crystal  symmetry  case  theory  remark  substitution energy [eV]
PbGe3  P-4m2  substitutional Sb impurity at the Pb site, site fraction 1/8  RPBE  doubtful: it includes the strain energy of another functional's geometry  -0.32
Th2Sn3Bi3  R-3m  Pb substituting for Sn, 1 in 12  r²SCAN  -  0.04